DFT results

Task: estimate the WC result for Ge substituting for P in Al2NP (R3m) (25% Ge) (remark: doubtful).
Answer: net spin moment of the cell 0.001 μB and largest spin moment on one atom 0.000 μB

Task: estimate the HSE06 result for RbMg2AsS (I-4m2).
Answer: calculated band gap 1.60 eV

Task: estimate the PBE result for a neutral Sc antisite on the Cu site (Sc_{Cu}) in CsCl-type CuSc (32-atom cell).
Answer: mean outward shift of the defect site's first shell of neighbours 0.128 Å and largest shift of a host atom 0.133 Å

Q: What does PBEsol give for a neutral N vacancy defect (v_{N}) in hexagonal CHfNNb (P-6m2, hexagonal) (32-atom cell, from the pure elements)?
A: The formation energy is 3.14 eV.

Q: What does PBE give for a 2D sheet of IPZn2?
A: The lattice constant a is 4.092 Å and the height between the outermost atoms is 3.854 Å.

Task: estimate the PBEsol result for a neutral Si vacancy defect (v_{Si}) in monoclinic Ge2N4Si (Cc, monoclinic) (28-atom cell).
Answer: mean outward shift of the defect site's first shell of neighbours 0.125 Å and largest shift of a host atom 0.238 Å

Q: What does HSE06 give for a (110) surface slab of thorium silicate (about 13 Å thick, with Se for the outermost O)?
A: The electron affinity is 3.28 eV.

Q: What does LDA give for a neutral F vacancy defect (v_{F}) in cubic rubidium calcium fluoride (Pm-3m, cubic) (40-atom cell) (remark: doubtful: a missing or small moment may come from starting with too little spin, or none)?
A: The net spin moment of the cell is 0.000 μB and the largest spin moment on one atom is 0.000 μB.